1. SnSi5C6 in C2, +1.6% biaxial strain in the (100) plane: DFT-PBEsol m_h* (harmonic average over directions) 0.484 m₀, elastic strain energy 8.656 meV per atom, direction-averaged in-plane stress σ_ip (positive for tension) 7.674 GPa
2. Au3NaSe2 in P-3m1: vdW-DF-cx m_h* (harmonic average over directions) 0.412 m₀, G_H 8.55 GPa, Young's modulus E in the Hill approximation 23.35 GPa, single-crystal elastic constant C11 44.22 GPa, single-crystal elastic constant C12 36.85 GPa
3. Mg2SnSiN4 in I-4: rev-vdW-DF2 m_h* (harmonic average over directions) 1.082 m₀
4. Au3Cu5O4 in C2: DFT-PBEsol m_h* (harmonic average over directions) 0.296 m₀
5. ordered CaBr0.5I1.5 in P3m1: BLYP+D3 m_h* (harmonic average over directions) 0.762 m₀
6. AlAs6Ga5 in Cm: revPBE+D3 m_h* (harmonic average over directions) 0.093 m₀
7. ordered InTe0.5Se0.5 in Cm: PBE+D3(BJ) (remark: doubtful: the gap is so narrow that the bands may be inverted) m_h* (harmonic average over directions) 0.084 m₀
8. ordered Ba0.5Ca0.5TiO3 in P4/mmm: DFT-PBE (remark: doubtful) m_h* (harmonic average over directions) 1.230 m₀